Simulation summary

amorphous InGaZnO4 (cooled at 270 K/ps), Ga atom (bonded to 4 O at 1.78 to 1.90 Å), defect-free, quenched sample 5 / HSE06 on r²SCAN geometries (remark: such values missed their lab check; a learned potential made the glass) / ⁷¹Ga C_Q: -22.6 MHz